[RPBE ΔSCF on r2SCAN+rVV10 geometries] bare NiAl(110), surface Al atom (bonded to 6 Ni and 4 Al, and to C of the adsorbate; 0.1 Å above the adsorbate-free surface's top heavy atom; one of 2 alike) beside intact adsorbed thiophene, coverage 1.08 per nm² (remark: its lab check passed, but had no case like this; its calibration, in a metal, may not carry over): BE(Al 2p3/2) relative to the Fermi edge with single-line experimental calibration = 72.53 eV
[r2SCAN molecular dynamics] initially bare Si(100), with buckled dimers (p(2×2)), then modified (added Cl: 3.4 per nm²), recoil ejection of SiCl from the surface, kick along the outward normal to the group SiCl as a whole, which has 3 Si-Si bonds to the surface and whose Si lies 1.94 Å below the highest atom, 1.18 nm² cell at 0 K, one trajectory after a recoil of 9.252 eV: net potential-energy increase ΔE_p after 9.83 fs = 0.93 eV, net potential-energy increase ΔE_p after 20.48 fs = 2.74 eV, net potential-energy increase ΔE_p after 34.36 fs = 4.64 eV, net potential-energy increase ΔE_p after 51.15 fs = 5.66 eV, net potential-energy increase ΔE_p after 69.59 fs = 6.25 eV, net potential-energy increase ΔE_p after 93.03 fs = 6.41 eV
[rev-vdW-DF2] Al(acac)(CH3)* on Rh(111), acac: acetylacetonate: longest C–O bond in the adsorbed species = 1.40 Å
[rev-vdW-DF2] CH3N(CH3)CH(O)CHN(CH3)CH3 adsorbate on Co(0001): net QTAIM charge on the adsorbate = -0.76 e, adsorption-induced work function change at a coverage of one adsorbate per 0.85 nm² = -1.71 eV, highest harmonic wavenumber of the adsorbate = 3037 cm^-1
[ωB97X-D3(BJ)] the gas-phase ligand exchange SiBr4 + Al(CH3)3 → SiBr3CH3 + Al(CH3)2Br: entropy of activation at 298 K with respect to the free reactants (singlet channel, 1 bar standard state) = -181.3 J/(mol K), ZPE contribution to ΔH‡ relative to the separated reactants on the singlet surface = 8.3 kJ mol⁻¹
[rev-vdW-DF2] AlH3F(a) → AlH3(a) + F(a) on the Ru(0001) facet (remark: this method puts whole depositions too far uphill): Δ_rE for separately adsorbed species = 1.87 eV
[transition-state theory on r2SCAN+rVV10] clean Cu(111) surface, reaction [C4H10N]* + HfCl4 → Cl* + [C4H10N]HfCl3 at a full inhibitor layer of butylamine (bound by BuNH2 → C4H10N* + ½ H2; 6.1 per nm²), less one molecule per cell,, 1.48 nm² cell, gas at 10 Pa (remark: not checked against measurements; from a constrained structure, not a true saddle; the top may be a constrained point on the way into the layer; with estimated vibrations): Arrhenius activation energy of the reaction from the adsorbed state at 250 °C = 0.54 eV, log10 A (s⁻¹), reaction from the adsorbed state, 250 °C = 12.7, log10 of the forward rate constant from the adsorbed state (s⁻¹) at 250 °C = 7.6, log10 of the rate constant of the reverse reaction in s⁻¹ at 250 °C = 1.9, log10 of the reactive sticking coefficient at 250 °C = -5.6
[DFT-HSE06] defect complex of Al_Zn and H near the interface of amorphous Al2O3 on amorphous InGaZn4O7, 0.1 Å into the amorphous InGaZn4O7 from interface 1 (remark: one site in one model; the passivant doesn't stay bonded at the defect; this method missed its lab check): isotropic HFCC (1H) of the atom with the largest spin population, charge state +1 = 1113.8 MHz
[DFT-HSE06] β-trisilicon tetranitride, N-site O, 2c (on the threefold axis) N site, charge +1: O–Si distance to the 3 nearest Si neighbors = 1.80 Å, O–Si stretching force constant for the 3 nearest Si neighbors = 5.1 eV/Å²
[HSE06 ΔSCF on r2SCAN+rVV10 geometries] bare monoclinic-phase ZrO2 (-111) substrate, surface O atom (bonded to H and 2 Zr; 0.1 Å above the adsorbate-free surface's top heavy atom) beside reacted acetic acid (split into C2H3O2 (on Zr) and H (on O)), coverage 0.75 per nm² (remark: its lab check passed, but had no case like this; other products may be lower): O 1s core-level binding energy (CLBE, from the surface's pre-adsorption vacuum level, aligned to one measured peak) = 536.60 eV, ΔE_B(O 1s) relative to the substrate line = 1.43 eV
[scalar-relativistic PBE0] neutral Ag atom interacting with a neutral Te atom in vacuum, lowest electronic state found, relative to the separate atoms (remark: not checked against measurements): energy relative to the separated atoms at R = 0.35 Å = 9124.6 eV, energy relative to the separated atoms at R = 0.4 Å = 6328.0 eV, energy relative to the separated atoms at R = 0.45 Å = 4591.7 eV, energy relative to the separated atoms at R = 0.5 Å = 3418.0 eV, energy relative to the separated atoms at R = 0.6 Å = 1942.8 eV, energy relative to the separated atoms at R = 0.7 Å = 1123.2 eV
[r2SCAN+rVV10] atomic O adsorbed on α-cristobalite SiO2(101) with 4.9 Cl per nm², coverage 0.61 per nm² (remark: at best metastable, as a reacted form is lower in r2SCAN+rVV10; a bond of the surface opens): E_def,surf = 3.77 eV, ΔE_int of the deformed adsorbate and slab = -4.67 eV, nonlocal vdW term of the adsorption energy = -0.09 eV, ΔZPE of adsorption = 0.10 eV, highest harmonic vibrational frequency of the adsorbate = 952 cm^-1
[transition-state theory on optB88-vdW//r2SCAN+rVV10] amorphous WO3 slab with a surface OH density of 4.1 per nm², modeling the native oxide on tungsten, reaction Ru(tmm)(CO)3 → Ru(tmm)(CO)2* + CO (Ru(tmm)(CO)3 = tricarbonyl(trimethylenemethane)ruthenium) at a full inhibitor layer of acetic acid (bound by AcOH + OH* → C2H3O2* + H2O; 3.4 per nm²), less one molecule per cell,, 1.46 nm² cell, gas at 10 Pa (remark: not checked against measurements; from a constrained structure, not a true saddle; one patch of a glass that a learned potential made; the separated products may be too high; with estimated vibrations): lg(r_net / s⁻¹) per site, competing pathways excluded, T = 150 °C = -11.0, lg(r_net / s⁻¹) per site, competing pathways excluded, T = 250 °C = -9.0, lg(r_net / s⁻¹) per site, competing pathways excluded, T = 350 °C = -7.6
[HSE06 ΔSCF on r2SCAN+rVV10 geometries] surface-hydroxylated (0001) α-Al2O3 (areal density of bridging OH = 15.3 nm⁻²), Ga atom (bonded to 3 F, and to O of the surface) of intact adsorbed GaF3, coverage 0.73 per nm² (remark: not checked against measurements): ΔE_B(Ga 2p3/2) relative to Ga bound to 3 F in GaF3(g) = -4.03 eV
[HSE06+rVV10 on r2SCAN+rVV10 geometries] single Al atom on freestanding 1H-WS2 monolayer with two adjacent S vacancies in the top S layer (remark: not checked against measurements; assumes that the spin changes freely): activation energy for passing through the sheet from above, starting from the landing site = 3.32 eV, penetration barrier from below, relative to the landing site = 2.66 eV
[DFT-HSE06] wurtzite AlN (P63mc), C on N's site next to a vacancy of N, charge +3, spin 1/2, about Cs symmetry: sum of Al atomic spin populations = 0.11 electrons, sum of C atomic spin populations = 0.64 electrons, sum of N atomic spin populations = 0.24 electrons